First-principles data

r2SCAN+rVV10 predicts that an inhibitor layer of hexafluoroacetylacetone (enol) (bound by Hhfac + OH* → C5HO2F6* + H2O) on OH-terminated amorphous Al2O3 (7.2 OH nm⁻²) (0.9 molecules per nm² in a 1.11 nm² surface cell) (remark: one patch of a glass that a learned potential made; the slab has a lower form) has an E_HOMO − E_vac of the slab of -6.59 eV and a LUMO energy of the slab relative to the vacuum level of -3.50 eV.
rev-vdW-DF2 gives CH3OH(a) → CH2OH(a) + H(a) on the Si-terminated (111) face of CoSi2 a length of the breaking C-H bond in the transition state of 1.47 Å, a magnitude of the imaginary vibrational wavenumber at the saddle point, slab kept rigid of 837 1/cm, a total net Bader charge of the adsorbed species in the TS geometry of -0.30 e and a ΔZPE‡ (forward) of -0.14 eV.
rev-vdW-DF2//r2SCAN+rVV10 predicts that the reaction 1/2 F2(g) → F(surface) on initially bare GaN(10-10), after adsorbing 6.1 F per nm² (0.99 nm² cell) (remark: not checked against measurements; a rebuilt layer, which a real surface needn't reach) has a mean energy of reaction for building up this coverage from zero of -3.13 eV and a mean ΔE_rxn from 2.0 nm⁻² up to this coverage of -3.35 eV.
r2SCAN+rVV10 gives Sn-doped BaTiO3 perovskite (1 Sn replacing Ti per 8 f.u.) (sp. gr. R3m, zero applied stress) (remark: not checked against measurements) a calculated band gap Eg of 2.87 eV.
ωB97X-D3(BJ) predicts that gaseous CuH(acac) (name: (acetylacetonato)hydridocopper) has a Cu(center)–H(ligand) distance of 1.499 Å, a shortest centre–ligand Cu–O bond distance of 1.893 Å, a longest Cu–O distance from the central atom to a ligand of 1.929 Å, a smallest H–Cu–O bond angle of 101 °, a widest angle at copper between Cu–H and Cu–O bonds of 162 ° and an oxygen–copper–oxygen angle of 97 °.
ωB97M-V//r2SCAN+rVV10 predicts that the etch step (*O)Si(OH)3 + H2O(g) → *OH + Si(OH)4(g) (H2O breaking the last Si-O back bond; once the site has reacted with 1 H2O) on amorphous SiO2 (4.1 OH/nm²) (Si site, starting Si-O bonds (Å): 1.61, 1.62, 1.63, 1.64, cell 1.45 nm²) (remark: r2SCAN+rVV10 missed its lab check on barriers; a higher saddle may lie on the way; one patch of a glass that a learned potential made; one site of one small amorphous model; the surface is metastable, as it has a lower form) has a reaction barrier with respect to the adsorbed reactant of 1.66 eV, a transition state energy with respect to the separated reactants of 0.96 eV, a reverse barrier from the adsorbed products of 1.35 eV and a maximum energy climb along the path through desorption, from any state to a later one of 1.66 eV.
r2SCAN-D4/SMD//B3LYP-D4 gives the aqueous oxidation of the Si-Si bond of SiH2(OH)-SiH(SiH3)2 (a cluster model of silicon) by peracetic acid (3 further explicit waters, etchant at 1 mol/L, multistep oxidation) (remark: this method missed its lab check) a ΔG‡(25 °C, largest rise from reactants or any earlier minimum) of 57.0 kJ/mol and a base-10 logarithm of the per-bond Eyring rate in s⁻¹ at 25 °C and an etchant concentration of 1 mol L⁻¹ of 2.8.
harmonic transition-state theory on optB88-vdW//rev-vdW-DF2 predicts that the SiH3SiH* → SiH3* + SiH* reaction on silicon-terminated MnP-type RhSi(011) (axes b < a < c) (remark: the same calculation in rev-vdW-DF2 missed its lab check on barriers) has a log₁₀ of the forward rate constant kf (s⁻¹) at 200 °C of 7.0, a log₁₀ of the forward rate constant kf (s⁻¹) at 300 °C of 8.1, a log₁₀ of the forward rate constant kf (s⁻¹) at 400 °C of 8.8 and a log10 of the site-normalized backward rate constant in s⁻¹ at unit coverages, 300 °C of 4.5.
r2SCAN with HSE06 band edges predicts that the Te_{Si} defect in β-MoSi2 (remark: a further charge may be stable; this method missed its lab check) has a most positive thermodynamically stable charge state of 2 e and a lower end of the stable charge-state range of 0.00 e.
rev-vdW-DF2 gives an ordered monolayer of the thiol C18H38S (R-SH → RS* + ½ H2, R = octadecyl) on bare Cu(111) surface (molecular coverage 4.55 nm⁻², 1 per periodic cell) (remark: this kind of calculation missed its lab check; without the metal adatoms that real thiolates bind; such tilts were far too large) a tail tilt angle θ from the surface normal of 39 °.
r2SCAN+rVV10//rev-vdW-DF2 gives adsorbed CH3C on the Ni-terminated (100) surface of δ-Ni2Si (axis setting b < a < c) (surface cell area 1.05 nm²) (remark: not checked against measurements; the surface itself rearranges; lies above a mixture of thinner and denser layers in rev-vdW-DF2) a mean reaction energy per adsorbate for forming the adlayer from CH4(g) and H2(g), at 5.7 nm⁻² of 2.52 eV.
r2SCAN predicts that an O atom (neighbours Ga at 1.84 Å (which has 3 O), Zn at 2.03 Å (4 O), Zn at 2.11 Å (4 O), In at 2.32 Å (5 O); 2.86 Å from the defect) at an O vacancy (charge +1; the missing O was bonded to 2 In, 1 Ga and 1 Zn; nearest metals Ga at 2.1 Å, In at 2.2 Å, In at 2.5 Å, Zn at 2.5 Å and In at 3.5 Å) in a-In–Ga–Zn–O with cation ratio In:Ga:Zn = 5:1:3 (remark: not checked against measurements; a learned potential made the glass; the structure isn't a minimum in HSE06; it may ionize in a larger cell; this form is never the stable one in HSE06) has an A_iso(¹⁷O) of -64.9 MHz, a principal value of A(¹⁷O) with the smallest magnitude of -54.6 MHz, an intermediate-magnitude principal value of the ¹⁷O hyperfine tensor of -55.0 MHz and a largest-magnitude principal value of the ¹⁷O hyperfine tensor of -85.2 MHz.
r2SCAN gives a Ga atom (bonded to 5 O and 1 H; to 6 O without the defect; 2.07 Å from the defect) at an O vacancy holding one H (charge -1; as H on metal; the missing O was bonded to 2 In, 1 Ga and 1 Zn; nearest metals Zn at 1.6 Å, Ga at 2.2 Å, In at 2.4 Å, Ga at 3.1 Å and In at 3.3 Å) in InGaZnO4 in the amorphous state (remark: not checked against measurements; a learned potential made the glass; metals trap two of the electrons, and in HSE06 such forms are almost never as stable as charge +1; without the cell's charged background, about 0.2 eV higher per unit of positive charge; with the core hole its sign may differ) an initial-state Ga 1s binding energy relative to the average for gallium in the defect-free film of -0.30 eV and an initial-state Ga 1s core-level shift (CLS) from the same atom's binding energy in the pristine structure of 0.17 eV.
harmonic transition-state theory on rev-vdW-DF2 predicts that the reaction Ru(chd)* → Ru* + chd* on Al-terminated RuAl(100) (chd: 1,3-cyclohexadiene) (remark: this method missed its lab check on barriers; only an estimate, as no saddle converged) has a log₁₀ of the forward rate constant kf (s⁻¹) at 200 °C of -4.6, a log₁₀ of the forward rate constant kf (s⁻¹) at 300 °C of -1.7, a log₁₀ of the forward rate constant kf (s⁻¹) at 400 °C of 0.4 and a log10 of the site-normalized backward rate constant in s⁻¹ at unit coverages, 300 °C of 6.9.
one-shot HSE06 on r2SCAN+rVV10 orbitals and geometries predicts that a free-standing (-101) slab of monoclinic (P21/c) Hf0.5Zr0.5O2 with 8 cation layers (Hf planes alternating with Zr planes, HF coverage: 1 per 35 Å² cell on each face) (remark: this method missed its lab check; sensitive to the arrangement of H; the k-mesh can miss a band edge) has an ionization energy (IE) from the bulk VBM to the mean vacuum level of the two faces of 8.35 eV.
BEEF-vdW on rev-vdW-DF2 geometries gives an ordered monolayer of the sulfonic acid C6H6O3S (R-SO3H → RSO3* + ½ H2, R = phenyl) on bare W(110) (4.72 molecules per nm², 2 per cell) (remark: this kind of calculation missed its lab check; such changes were mostly too negative) a ΔΦ of -3.14 eV.
PBE0-D3(BJ)//ωB97X-D3(BJ) predicts that the gas-phase dissociative electron attachment e⁻ + GaMe(SiMe3) → GaMe + SiMe3⁻ (remark: not checked against measurements) has a 0 K thermochemical threshold energy of 0.57 eV.
TASK on r2SCAN+rVV10 geometries predicts that a parallel-plate capacitor of wurtzite-type Al0.67Sc0.33N(0001) with both Pt(111) plates grounded (8 cation planes thick, ordered alloy with zigzag chains of the rarer cation, fcc Pt strained to fit the film, abrupt single-domain model, with 1/3 N removed for each outermost cation at its top interface, at the bottom electrode) (remark: the same calculation in r2SCAN+rVV10 missed its lab check; includes any change in the interface's bonding) has a change in the interfacial barrier EC − EF on ferroelectric switching (P away from minus toward the electrode) of -0.61 eV.
r2SCAN predicts that NiAl in Pm-3m (under a constant hydrostatic pressure of 8 GPa, in tension along [111], other stresses relaxed, stress and strain counted from the hydrostatic state) (remark: past the first instability in r2SCAN) has a strain enthalpy at 30% tensile strain of 473.3 meV/atom and a strain enthalpy at 32.5% tensile strain of 519.8 meV/atom.
r2SCAN gives HfO2 in the polar orthorhombic Pca2_1 phase ((101) thin film, -3% epitaxial strain, lowest unconstrained path found for ferroelectric switching of 32 f.u.) (remark: not checked against measurements; the path passes a structure below both polar states; the saddle is unconfirmed; its saddle is one of uniform reversal) a polarisation switching barrier of 19.2 meV per formula unit.
PBE0-D3(BJ)//ωB97X-D3(BJ) gives the gas-phase dissociative electron attachment e⁻ + GeH3(OMe) → GeH2(OMe) + H⁻ (remark: not checked against measurements) a 0 K thermochemical threshold energy of 2.78 eV.
ωB97M(2)//PBE0-D3(BJ) predicts that the gas-phase reaction SbH2Br → SbH2 + Br has a bond dissociation enthalpy at 298 K of 265.1 kJ/mol.
r2SCAN+rVV10 predicts that a surface Mo atom (bonded to H and 10 Mo, and to C of the adsorbate; level with the adsorbate-free surface's top heavy atom; one of 2 alike) beside the adsorbed product of the step C5H5* → C5H4* + H* (earlier: Cp is adsorbed alone) on clean Mo(110) surface (surface coverage 0.89 nm⁻²) (remark: the product may have lower forms) has an internuclear distance of the molybdenum-hydrogen bond of 2.14 Å, a shortest Mo–Mo bond length of 2.61 Å, an upper end of the Mo–Mo bond-length range of 3.17 Å and a Mo–C bond length to the adsorbate of 2.46 Å.
DD-PBE0 on HSE06 geometries gives the Pt_{Si}–As_{Si} pair in Si-I (charge state -1, S = 1, approximately C_3v symmetry) (remark: the ground state is unsure; sensitive to the k-mesh) a net spin magnetization summed over all As sites of 0.03 electrons, a net spin magnetization summed over all Pt sites of 0.43 electrons and a net spin magnetization summed over all Si sites of 1.54 electrons.